1. CaNiIr in Imma: GGA-PBEsol B0 145 GPa
2. PtSi15O32 in C2/m, No. 12: GGA-PBEsol B0 290 GPa
3. InGaAs2 in P-42c: r²SCAN+rVV10 B0 67 GPa
4. Mg2Zr7C3N6 in P-31m, No. 162: GGA-PBEsol B0 223 GPa